Calculated properties

We ran DFT-HSE06 on Pt4GeSi (P4/mmm) and found that its ΔEf is -0.71 eV atom⁻¹.
When cubic InSn (Pm-3m, #221) is calculated with PET-MAD-S 1.6 (machine-learned potential) (remark: without LO-TO splitting), the highest-frequency Γ mode without LO–TO splitting is 87 cm⁻¹.
When tetragonal Y₃Fe₂Hg (P4/mmm, #123) is calculated with HISS (remark: not the ground state), the magnetic moment per atom is 0.95 μB/atom.
When IrGa2 (Immm) is calculated with MS-B86bl, the DOS within ~0.4 eV of EF is 0.406 states/eV per atom.
When rhombohedral CoTaO₃ (R-3, #148) is calculated with DFT-r2SCAN, the frequency of the lowest Γ-point optical mode (negative values denote imaginary frequencies) is 88.80 cm⁻¹.
We ran DFT-HSE06 on monoclinic Ca₃Pb₆BiSb₂ (C2/m, #12) and found that its ΔEf is -0.39 eV atom⁻¹.
We ran optB86b-vdW on tetragonal BaAgAu₂Zn (I-4m2, #119) and found that its volume per atom is 23.5 Å3/atom.
When tetragonal LuScV₂O₈ (I-4, #82) is calculated with DFT-HSE06, the elastic constant C33 is 225.0 GPa, the elastic constant C44 is 52.56 GPa, the Poisson's ratio (Voigt–Reuss–Hill average) is 0.334, the polycrystalline P-wave velocity is 6.594 km/s, the transverse elastic wave velocity in the polycrystal is 3.294 km/s and the Debye temperature ΘD from the average sound velocity is 496.5 K.